Computed values

La6BiS4 (Cmcm, no. 63) | r2SCAN+rVV10 | cell volume per atom: 28.2 A^3/atom
FePt6Cu5 (Immm, no. 71) | r2SCAN meta-GGA | magnetic moment per atom: 0.39 μB/atom